Simulation summary

With r2SCAN+rVV10, we obtain for interstitial Mo (Mo(i)) in indium monoantimonide-I a distance from the Mo atom to its nearest neighbour, Sb (charge +2) of 2.82 Å and a distance from the Mo atom to its nearest neighbour, Sb (charge +1) of 2.87 Å.